DFT (r2SCAN) run on TiP-type HfAs finished: cell volume per atom = 19.8 A^3/atom
r²SCAN+U run on LiCeO2 [P21/c] finished: cell volume per atom = 12.7 A^3/atom
r²SCAN+U run on Ba4MnO5 [Cmc21] finished: cell volume per atom = 19.8 A^3/atom
DFT (PBE) run on Na2AuAs [Cmcm] finished: cell volume per atom = 23.2 A^3/atom
DFT (PBE) run on NaGd2F7 [C2] finished: cell volume per atom = 13.7 A^3/atom
r²SCAN+rVV10 run on NaPt4Be2As2 [P4/mmm] finished: cell volume per atom = 16.3 A^3/atom
r²SCAN+rVV10 run on Cs2PdF4 [P42/mnm] finished: cell volume per atom = 23.2 A^3/atom
r²SCAN+rVV10 run on Ca3Bi6Te2Cl8 [R-3m] finished: cell volume per atom = 31.4 A^3/atom